First-principles data

When the etch step *RhCl + *Cl → RhCl2(g) (the Rh is an adatom, and takes Cl from the terrace) on Rh(111) with 6.0×10¹⁴ cm⁻² Cl adsorbed on the terrace (lateral cell area of 0.99 nm²) is calculated with rev-vdW-DF2//r2SCAN+rVV10 (remark: not checked against measurements; its electronic state is in doubt; other bonds change too; r2SCAN+rVV10's magnetism here may be an artefact; the open-shell product is less sure), the desorption energy of the gaseous product is 3.16 eV and the desorption energy of the gaseous product (from its lowest adsorbed form found) is 3.95 eV.

When the etch step *Al + *OH + HBr(g) → *Al-Br + H2O(g) (HBr turning OH into H2O) on hydroxylated α-Al2O3(1-102), with 4.1 terminal OH and 4.1 bridging OH per nm² (lateral cell area of 1.22 nm²) is calculated with HSE06-D3(BJ)//r2SCAN+rVV10 (remark: not checked against measurements; a better way to the gas may need less), the desorption energy of the gaseous product is 1.52 eV.

When the etch step *RuO3 + *Cl → RuO3Cl(g) (the Ru is an adatom, and takes Cl from the terrace) on Ru(0001) with 4.0 Cl per nm² on its terrace (1.01 nm² cell) is calculated with rev-vdW-DF2//r2SCAN+rVV10 (remark: not checked against measurements; the open-shell product is less sure; the product is barely a minimum), the desorption energy of the gaseous product is 4.90 eV.

We ran ωB97M-V//r2SCAN+rVV10 with a CCSD(T) cluster correction on the etch step (*O)3SiF + HF(g) + H2O(g) → (*O)2SiF2 + *OH + H2O(g) (HF breaking the Si-O back bond, with H2O as the proton's relay) on hydroxylated α-cristobalite SiO<sub>2</sub>(101) surface with a single-silanol density of 4.9 OH/nm² (lateral cell area of 1.63 nm²) (remark: not checked against measurements; a better way to the gas may need less) and found that its desorption energy of the gaseous product is 0.50 eV.

We ran RPBE//r2SCAN+rVV10 on the etch step *CoI + *I → CoI2(g) (the Co is an adatom, and takes I from the terrace) on Co(0001) with 4.8 I per nm² on its terrace (0.84 nm² cell) (remark: not checked against measurements; other bonds change too; the open-shell product is less sure) and found that its desorption energy of the gaseous product is 1.50 eV and its desorption energy of the gaseous product (from its lowest adsorbed form found) is 1.59 eV.

We ran r2SCAN+rVV10 on the etch step *OH + *OH → *O + H2O(g) (H2O forming from OH and a neighbouring OH; once the site has reacted with 2 HBr) on pristine monoclinic ZrO<sub>2</sub>(-111) (lateral cell area of 1.33 nm²) (remark: not checked against measurements; a better way to the gas may need less) and found that its desorption energy of the gaseous product is 1.81 eV.

We ran HSE06-D3(BJ)//r2SCAN+rVV10 on the reaction H* + H* → H2(g) (recombinative desorption) at two neighbouring atoms of a step's edge (Si-H and Ge-H) on H-terminated Si(001)-(2×1) with nonrebonded SB steps (4.73 nm² slab cell) (remark: not checked against measurements; a state with two lone dangling bonds may have a lower, spin-polarized form; includes a rearrangement after desorption; its electronic state is in doubt) and found that its desorption energy of the gaseous product is -0.11 eV.

When the reaction CH3* + H* → CH4(g) (recombinative desorption) at two neighbouring top atoms (Ga-CH3 and Ga-H) on otherwise hydrogen-covered GaN (0001) face with a single Mg atom incorporated at the closest equivalent outermost-layer site not directly bonded to the reaction center (3/4 ML H, 1.05 nm² supercell) is calculated with HSE06-D3(BJ)//r2SCAN+rVV10 (remark: not checked against measurements; the surface rearranged as it relaxed), the desorption energy of the gaseous product is 0.34 eV.

When the etch step *AlI + *I → AlI2(g) (the Al is an adatom, and takes I from the terrace) on Al(111) with 3.6×10¹⁴ cm⁻² I adsorbed on the terrace (lateral cell area of 1.10 nm²) is calculated with RPBE//r2SCAN+rVV10 (remark: not checked against measurements; other bonds change too; the open-shell product is less sure), the desorption energy of the gaseous product is 1.42 eV.

When the reaction O-H* + Hf(NMe2)4 → O-Hf(NMe2)3* + HNMe2 (first ligand exchange) on GaN(0001), with OH on three in four of the top Ga atoms and H2O on the rest (1.05 nm² slab cell) is calculated with r2SCAN+rVV10 (remark: not checked against measurements; includes a rearrangement after desorption; other bonds change too; the polar slab has an unscreened field), the desorption energy of the gaseous product is -0.66 eV.

When the etch step *OH + *OH → *O + H2O(g) (H2O forming from OH and a neighbouring OH; once the site has reacted with 2 HF) on bare (100)-oriented MgO substrate (periodic slab with a lateral area of 1.41 nm²) is calculated with HSE06-D3(BJ)//r2SCAN+rVV10 (remark: not checked against measurements; a better way to the gas may need less), the desorption energy of the gaseous product is 1.49 eV.

When the reaction PH3(g) + Cl* → PH2* + HCl(g) (exchange with a surface group; the two bonds swap partners) at a surface Si atom that is rebonded to a step on Cl-passivated Si(001)-(2×1) with rebonded SB step edges (4.73 nm² slab cell) is calculated with ωB97M-V//r2SCAN+rVV10 with a CCSD(T) cluster correction (remark: not checked against measurements; includes a rearrangement after desorption), the desorption energy of the gaseous product is -0.12 eV.

When the etch step *IrF4 + *F → IrF5(g) (the Ir is an adatom, and takes F from the terrace) on Ir(111) with 8.8 F per nm² on its terrace (1.02 nm² cell) is calculated with r2SCAN+rVV10 (remark: not checked against measurements; its electronic state is in doubt; the open-shell product is less sure), the desorption energy of the gaseous product is 3.60 eV.

We ran rev-vdW-DF2//r2SCAN+rVV10 on the etch step *NbO + *Cl → NbOCl(g) (the Nb is an adatom, and takes Cl from the terrace) on Nb(110) with 3.3×10¹⁴ cm⁻² Cl adsorbed on the terrace (lateral cell area of 1.23 nm²) (remark: not checked against measurements; the open-shell product is less sure) and found that its desorption energy of the gaseous product is 5.24 eV and its desorption energy of the gaseous product (from its lowest adsorbed form found) is 5.64 eV.

We ran HSE06-D3(BJ)//r2SCAN+rVV10 on the reaction GeH4(g) + Cl* → H* + GeH3Cl(g) (exchange with a surface group; the two bonds swap partners) at a surface Si atom on Si(001)-(2×1):Cl with a single P atom directly beneath the reaction site (2.36 nm² slab cell) (remark: not checked against measurements; includes a rearrangement after desorption; its electronic state is in doubt) and found that its desorption energy of the gaseous product is -0.02 eV.

We ran r2SCAN+rVV10 on the etch step *PtF5 + *F → PtF6(g) (the Pt is an adatom, and takes F from the terrace) on Pt(111) with 8.4 F per nm² on its terrace (1.07 nm² cell) (remark: not checked against measurements; the open-shell product is less sure) and found that its desorption energy of the gaseous product (from its lowest adsorbed form found) is 3.17 eV.